Computed values

1. single gas-phase pair of neutral Ru and Pt atoms, lowest state found, E(AB) − E(A) − E(B): scalar-relativistic LDA (remark: not checked against measurements) potential energy of interaction with the atoms 0.4 Å apart 7744.1 eV, potential energy of interaction with the atoms 0.45 Å apart 5373.5 eV, potential energy of interaction with the atoms 0.5 Å apart 3814.9 eV, potential energy of interaction with the atoms 0.6 Å apart 2073.8 eV, potential energy of interaction with the atoms 0.7 Å apart 1191.7 eV, potential energy of interaction with the atoms 0.8 Å apart 693.7 eV
2. substitutional Cu on the Nb site in amorphous Ni60Nb40, averaged over sites: PBEsol on r2SCAN geometries (remark: not checked against measurements; a learned potential made the glass; only 2 sites gave a value) site-substitution energy against elemental bulk Cu and Nb 0.68 eV
3. a-InGaZnO4 at a low density of 4.75 g/cm³, Zn atom (neighbours O at 1.89, 1.92, 2.00 and 2.05 Å; nearest metal Ga at 2.99 Å), quenched sample no. 5, free of defects: LAK ΔSCF on r2SCAN geometries (remark: not checked against measurements; a learned potential made the glass) Zn 2p XPS binding energy shift vs. the mean over Zn atoms in the defect-free film -0.20 eV
4. the gas-phase ion-pair formation e⁻ + PtOCl2 → PtOCl⁺ + Cl⁻ + e⁻: B2GP-PLYP-D3(BJ)//ωB97X-D3(BJ) (remark: not checked against measurements; a ground state's spin is unsure) thermochemical threshold at 0 K 9.12 eV
5. second transition state in the aqueous cleavage of the Ge-F bond of [GeF5-F]²⁻ by acid hydrolysis with H3O⁺, 3 further explicit waters, etchant at 1 mol/L, dissociative path; at this point: Ge-O forms: ωB97M-V/SMD//B3LYP-D4 IAO atomic charge at the Ge centre 1.96 e, IAO atomic charge on the departing F atom -0.59 e, Ge-O Wiberg bond order (forming bond) 0.03
6. amorphous-phase Ga2O3, Ga atom (neighbours O at 1.90, 1.93, 1.94, 1.98 and 2.01 Å; nearest metal Ga at 2.81 Å; 5.56 Å from the defect) at interstitial H (charge 0; as a hydroxyl; nearest metals Ga at 2.4 Å, Ga at 2.6 Å, Ga at 2.6 Å, Ga at 3.2 Å and Ga at 3.2 Å): r²SCAN (remark: a learned potential made the glass; this form is never the stable one in HSE06) s contribution to the local spin moment in the PAW sphere 0.005 electrons, p-projected spin density integrated over the atomic PAW sphere 0.002 electrons, d spin density integrated over the atom's PAW sphere 0.001 electrons
7. amorphous Ga-Zn mixed oxide with a molar Ga-to-Zn ratio of 2:1, Ga atom (bonded to 5 O; to 4 O without the defect; 3.07 Å from the defect) at an O vacancy holding one H (charge +1; as H on metal; the missing O was bonded to 2 Ga and 1 Zn; nearest metals Ga at 1.8 Å, Zn at 2.0 Å, Ga at 2.5 Å, Zn at 3.1 Å and Ga at 3.3 Å): r²SCAN (remark: not checked against measurements; a learned potential made the glass; without the cell's charged background, about 0.2 eV higher per unit of positive charge; with the core hole its sign may differ) ΔEB(Ga 1s, initial state) with respect to the pristine-film Ga average 0.28 eV, initial-state chemical shift of the Ga 1s XPS binding energy from the same atom's defect-free value -0.09 eV
8. amorphous SiO2 with 4.1 OH/nm², band of the Si-O stretch of O bonded to Hf and Si (mixed with the motion of the slab's own bonds; one mode per cell) at the reacting site before the step O-H* + O-HfCl3* → (O)2HfCl2* + HCl (earlier: HfCl4 binds at O-H and loses Cl as HCl), simulation cell of 1.5 nm²: rev-vdW-DF2 (remark: one small patch, and a learned potential made the glass) bond length averaged over the stretching bonds 1.599 angstrom
9. gas-phase dissociative ionization e⁻ + SiMe2(iBu) → SiMe(iBu) + CH3⁺ + 2 e⁻: PBE0-D3(BJ)//ωB97X-D3(BJ) (remark: not checked against measurements) thermochemical threshold at 0 K 12.80 eV
10. AlN [P63mc], I3 (T2) stacking fault on (0001): r²SCAN expansion normal to the fault plane 0.072 angstrom, potential energy offset for electrons across the fault, cation-face side minus anion-face side -0.577 eV
11. 1T-SnS2 monolayer, free-standing, with one top-side S point vacancy and one Al atom, initial adsorption site, atom arriving from below: r2SCAN+rVV10 (remark: the spin state depends on the k-mesh) Hirshfeld-partitioned spin magnetization on Al 0.01 μB, total magnetic moment 1 μB
12. β-Si3N4(0001) with 6.0 NH2/nm² and 6.0 NH/nm², band of the antisymmetric Si-N stretch of NH bonded to two Si (mixed with the bend of NH bonded to two Si; one mode per cell) at the reacting site after the step N-H* + Hf(NMe2)4 → N-Hf(NMe2)3* + HNMe2, simulation cell of 1.5 nm²: r2SCAN+rVV10 (remark: such values missed their lab check in r2SCAN+rVV10; the product may have lower forms) harmonic frequency 929 1/cm
13. Ca and Zr co-doped wurtzite Al0.75Sc0.25N (4.17% and 4.17% of cation sites, respectively), fully relaxed, single Al32Sc12Zr2Ca2N48 SQS, single domain: HSE (remark: not checked against measurements) elastic constant C11 301 GPa, elastic constant C12 146 GPa, elastic constant C13 129 GPa, elastic constant C33 224 GPa, elastic constant C44 98 GPa
14. GeClI2 + Cl channel of gas-phase GeCl2I2 dissociation: r2SCAN-D4//ωB97X-D3(BJ) (remark: not checked against measurements) dissociation energy at 0 K 3.47 eV
15. amorphous In-Zn mixed oxide with a molar In-to-Zn ratio of 1:1, In atom (with a share of the trapped electrons; neighbours O at 2.11, 2.16, 2.16, 2.25 and 2.27 Å; nearest metal In at 2.82 Å; 3.74 Å from the defect) at an O vacancy holding one H (charge -1; as H on metal; the missing O was bonded to 1 In and 3 Zn; nearest metals Zn at 1.8 Å, Zn at 2.1 Å, In at 2.2 Å, Zn at 2.4 Å and Zn at 3.3 Å): LAK ΔSCF on r2SCAN geometries (remark: not checked against measurements; a learned potential made the glass; it may ionize in a larger cell; metals trap two of the electrons, and in HSE06 such forms are almost never as stable as charge +1; without the cell's charged background, about 0.2 eV higher per unit of positive charge) In 3d XPS binding energy shift vs. the mean over In atoms in the defect-free film -0.58 eV
16. the aqueous cleavage of the Si-H bond of SiH2(SiH3)-H (a cluster model of silicon) by HF, 3 further explicit waters, etchant at 1 mol/L, direct path with no adduct: ωB97M-V/SMD//B3LYP-D4 (remark: this method missed its lab check) Gibbs free energy barrier at 25 °C (largest rise from the reactants or any preceding minimum) 89.5 kJ mol⁻¹, log10 of the pseudo-first-order Eyring rate constant per bond in s⁻¹ at 25 °C and 1 mol/L etchant -2.9, log10 of the dilute-limit bimolecular TST rate constant per bond in M⁻¹ s⁻¹ at 25 °C -2.9
17. N2(ads) → 2 N(ads) on Cu(111): rev-vdW-DF2 N–N distance at the transition state (breaking bond) 2.00 angstrom, magnitude of the TS imaginary frequency with the slab atoms held fixed 394 1/cm, net atomic Bader charges summed over the adsorbate in the transition state -1.43 e, zero-point vibrational energy correction to the forward reaction barrier -0.03 eV
18. an isolated pair of neutral Na and Xe atoms, lowest electronic state found, relative to the separate atoms: scalar-relativistic CCSD(T) (remark: not checked against measurements) potential energy of interaction with the atoms 3.25 Å apart 0.124 eV, potential energy of interaction with the atoms 3.5 Å apart 0.071 eV, potential energy of interaction with the atoms 3.75 Å apart 0.039 eV
19. amorphous indium gallium zinc oxide with an atomic ratio of In:Ga:Zn = 4:2:3, Ga atom (bonded to 4 O at 1.83 to 1.87 Å), quenched sample no. 5, free of defects: r2SCAN with semicore states (remark: such values missed their lab check; a learned potential made the glass) C_Q (e²qQ/h) of ⁷¹Ga -9.7 MHz
20. NH3* + O* -> NH2* + OH* on Rh (111): harmonic transition-state theory on optB88-vdW//rev-vdW-DF2 (remark: the same calculation in rev-vdW-DF2 missed its lab check on barriers) lg(k_rev/s⁻¹) at 300 °C, site-normalised, unit coverages 8.1
21. gaseous RuEt(CO), name: carbonyl(ethyl)ruthenium: binary-encounter-Bethe (BEB) theory on Hartree-Fock orbitals with an ωB97M-V threshold (remark: not checked against measurements; Hartree-Fock's electronic state may differ from DFT's) Maxwellian electron-impact ionization rate coefficient at Te = 2 eV 6.9e-16 m³/s, Maxwellian electron-impact ionization rate coefficient at Te = 3 eV 4.3e-15 m³/s, Maxwellian electron-impact ionization rate coefficient at Te = 5 eV 2.3e-14 m³/s, Maxwellian electron-impact ionization rate coefficient at Te = 10 eV 1.1e-13 m³/s
22. zinc-blende GeSi, Ge-site Be, ordered structure, -2 charge state, defect concentration 1×10²⁰ cm⁻³, electron-phonon scattering neglected: PBEsol (partly with r2SCAN force constants) + T-matrix and Boltzmann transport (remark: the same calculation in r2SCAN missed its lab check on dopants that give free carriers; from a small supercell, whose images affect the defect strongly; the real, disordered material conducts heat much less well) drop in κ_lat at T = 300 K 36 %, defect contribution to the thermal resistivity at 300 K 5.3 m K/kW
23. reaction Ru(CH3C(O)CHC(CH2)O)(acac)(CO)2* → Ru(acac)(CO)2* + CH3C(O)CHC(CH2)O* on Ru(10-15), acac: acetylacetonate: rev-vdW-DF2 (remark: the barrier may be far too high, as the path may not begin at the reactant's lowest pose) breaking Ru-O bond distance at the TS 2.20 angstrom, magnitude of the TS imaginary frequency with the slab atoms held fixed 88 1/cm, net atomic Bader charges summed over the adsorbate in the transition state -1.73 e, zero-point vibrational energy correction to the forward reaction barrier 0.01 eV
24. gas-phase ion-pair formation e⁻ + HfCp(OH)2 → Hf(OH)2⁺ + Cp⁻ + e⁻: ωB97M-V//ωB97X-D3(BJ) (remark: not checked against measurements) thermochemical threshold at 0 K 9.02 eV